According to r2SCAN, the (010) face of NdTh2N3 (Fddd, no. 70) (remark: on (010), C next to Th, H to N) has a r2SCAN dissociative adsorption energy of CH4 (adjacent fragments) of 0.49 eV.
At the r2SCAN level, the (111) face of CrAu7 (Fm-3m, no. 225) (remark: on the CrAu3 side of (111), C next to Cr, H to Au and Cr) shows a r2SCAN dissociative adsorption energy of CH4 (adjacent fragments) of 1.05 eV.
According to r2SCAN, the (10-12) face of YHf2N3 (P-3m1, no. 164) (remark: on (10−12), C next to Y, H to N) has a r2SCAN dissociative adsorption energy of CH4 (adjacent fragments) of 0.48 eV.
According to r2SCAN, the (100) surface of Cu2MnTe2 (F-43m) (remark: on (100), C next to Mn, H to Cu and Mn) has a r2SCAN dissociative adsorption energy of CH4 (adjacent fragments) of 1.73 eV.
At the r2SCAN level, the (01-18) face of ordered Hf0.75Ti0.25C (R-3m, no. 166) (remark: on (01−18), C next to Hf, H to C) shows a r2SCAN dissociative adsorption energy of CH4 (adjacent fragments) of 0.62 eV.
According to r2SCAN, the (111) face of Sc6Os7Al16 (Fm-3m, no. 225) (remark: on the Sc side of (111), C next to Sc, H to Al and Sc) has a r2SCAN dissociative adsorption energy of CH4 (adjacent fragments) of -1.11 eV.
According to r2SCAN, the (10-12) surface of SrAuP (P63/mmc) (remark: on (10−12), C next to Sr, H to P) has a r2SCAN dissociative adsorption energy of CH4 (adjacent fragments) of 1.16 eV.
At the r2SCAN level, the (102) surface of DyPd4Si3 (P4/mmm) (remark: on (102), nearest to Dy and Si) shows a r2SCAN dissociative adsorption energy of CH4 (adjacent fragments) of 0.71 eV.
According to r2SCAN, the (131) face of C49 TiSi2 (remark: on (131), next to Si and Ti) has a r2SCAN dissociative adsorption energy of CH4 (adjacent fragments) of 0.04 eV.
According to r2SCAN, the (02-21) face of YbAgAl2 (R-3m, no. 166) (remark: on (02−21), nearest to Al) has a r2SCAN dissociative adsorption energy of CH4 (adjacent fragments) of -0.52 eV.
According to r2SCAN, the (110) face of Heusler ScPd2Al (Fm-3m, no. 225) (remark: on (110), next to Pd and Sc) has a r2SCAN dissociative adsorption energy of CH4 (adjacent fragments) of 0.40 eV.
At the r2SCAN level, the (100) face of InCr4Se8 (F-43m, no. 216) (remark: on (100), nearest to Cr and Se) shows a r2SCAN dissociative adsorption energy of CH4 (adjacent fragments) of 2.00 eV.
According to r2SCAN, the (10-10) surface of Na3Ca3AlSb4 (P63mc) (remark: on (10−10), C next to Ca and Na, H to Sb) has a r2SCAN dissociative adsorption energy of CH4 (adjacent fragments) of 1.24 eV.
At the r2SCAN level, the (111) face of TiMnGa2 (P4/mmm, no. 123) (remark: on (111), C next to Ga and Ti, H to Ga, Mn and Ti) shows a r2SCAN dissociative adsorption energy of CH4 (adjacent fragments) of 0.59 eV.
At the r2SCAN level, the (112) surface of Cu6Sn5 (C2/c) (remark: on (112), C next to Sn, H to Cu) shows a r2SCAN dissociative adsorption energy of CH4 (adjacent fragments) of 0.39 eV.
At the r2SCAN level, the (110) face of Heusler Rh2HfAl (remark: on (110), next to Hf and Rh) shows a r2SCAN dissociative adsorption energy of CH4 (adjacent fragments) of -0.29 eV.
At the r2SCAN level, the (103) surface of ScZr2N3 (Immm) (remark: on (103), C next to Zr, H to N) shows a r2SCAN dissociative adsorption energy of CH4 (adjacent fragments) of 0.85 eV.
At the r2SCAN level, the (001) surface of LuThRh8B8 (P-4m2) (remark: on (001), nearest to B and Th) shows a r2SCAN dissociative adsorption energy of CH4 (adjacent fragments) of 0.32 eV.
According to r2SCAN, the (10-10) face of AcMg3Zn2 (P6/mmm, no. 191) (remark: on the AcMg side of (10−10), next to Ac and Mg) has a r2SCAN dissociative adsorption energy of CH4 (adjacent fragments) of -0.51 eV.
According to r2SCAN, the (011) face of Li4Ho3Sn4 (Immm, no. 71) (remark: on (011), C next to Ho and Li, H to Ho and Sn) has a r2SCAN dissociative adsorption energy of CH4 (adjacent fragments) of 0.37 eV.
According to r2SCAN, the (110) face of chalcopyrite AgInS2 (remark: on (110), nearest to In and S) has a r2SCAN dissociative adsorption energy of CH4 (adjacent fragments) of 0.94 eV.
According to r2SCAN, the (02-21) face of YCuAl2 (R-3m, no. 166) (remark: on (02−21), nearest to Al and Y) has a r2SCAN dissociative adsorption energy of CH4 (adjacent fragments) of 0.06 eV.
According to r2SCAN, the (100) face of HfTe2 (Fd-3m, no. 227) (remark: on (100), nearest to Hf and Te) has a r2SCAN dissociative adsorption energy of CH4 (adjacent fragments) of 1.17 eV.